Calculated properties

[r2SCAN+D3(BJ)+SOC] Y3Ru2Au (P4/mmm), (110) surface, 7.2 Å film: work function = 3.72 eV
[hybrid DFT (HSE06)] Sc4C3 (I-43d, no. 220), W replacing Sc, on 1 of 16 sublattice sites: computed widest gap near the Fermi level = 0.428 eV, computed gap between filled and empty levels = 0.000 eV
[HISS+SOC] strontium telluride (10-10) (P6_3/mmc, no. 194), thickness t = 8.0 Å (remark: doubtful: it includes the strain energy of another functional's geometry): surface energy = 0.46 J/m²
[hybrid DFT (HSE06)] Ba3In3Ga2 (P6_3/mmc, no. 194), neutral vacant In site, simulation box of 32 atoms: density of states within about 0.4 eV of the Fermi level = 0.423 states/eV per atom